First-principles data

We ran PBE+D3(BJ) on monoclinic ordered Mg0.5Cd0.5I2 (C2/m) and found that its average volume per atom is 34.6 Å^3/atom. We ran r2SCAN on monoclinic Si2GeN4 (P21/m) and found that its Ge3N4–Si3N4 mixing energy (P63/m endmembers as reference) is 7.978 meV/atom. When a (110)-oriented zincblende boron phosphide surface (4.8 Å thick layer) is calculated with SCAN, the work function Φ is 6.09 eV. When trigonal Ga2AlIn9Se12 (P31m) is calculated with B3LYP (remark: doubtful: it includes the strain energy of another functional's geometry), the In3GaSe4–In3AlSe4 mixing energy (P3m1 endmembers as reference) is -2.056 meV/atom.